Computed values

With B3LYP-D4/C-PCM with 12 explicit outer waters, we obtain for [Ru(C4H4NO2)(H2O)5]2+ in water (octahedral, doublet, ligand bound by 1 amide N; ligand, in any protonation state: succinimidate) a mean bond length from Ru to the ligand's amide N of 2.079 Å, an average Ru–OH₂ bond length of 2.053 Å, a number of hydrogen bonds donated to outer-sphere water molecules of 8 and a H-bond count with outer waters (solute as acceptor) of 3.